Compound; Case; Method; Remark; Zr 3d5/2 BE (vs. E_vac of the adsorbate-free surface, one-point calibration to experiment) [eV]
hydroxylated monoclinic ZrO2(-111) surface (4.5 bridging OH/nm²); "surface Zr atom (bonded to 6 O, and to O of the adsorbate; 1.6 Å below the adsorbate-free surface's top heavy atom) beside reacted tBuCOOH (split into C5H9O2 (on Zr) and H (on O)), adsorbed at an areal density of 0.75/nm²"; HSE06 ΔSCF on r²SCAN+rVV10 geometries; "its lab check passed, but had no case like this; its calibration, in a metal, may not carry over; other products may be lower; less sure for a transition metal in a compound"; 186.11